| crystal | case | functional | remark | smallest Ta-N spacing around the Ta solute [Å] | smallest Ta-Si spacing around the Ta solute [Å] | smallest Ta-Mo spacing around the Ta solute [Å] | Q_Bader(Ta solute) [e] | atomic magnetic moment of the Ta solute, Hirshfeld partitioning [μB] | Voronoi volume V_V of solute Ta [Å3] |
|---|---|---|---|---|---|---|---|---|---|
| Ta at the Mo(110)/β-Si3N4(0001) coincidence interface | minimum-energy site, areal solute density 1/1.05 nm⁻², commensurate 15:2 surface cells, θ = 19.5°, ε(Si3N4) = 3.6%, 1.5% | r2SCAN meta-GGA | an idealized interface, with no sites tried inside the Si3N4 | 2.12 | 2.62 | 2.72 | 1.27 | 0.00 | 14.2 |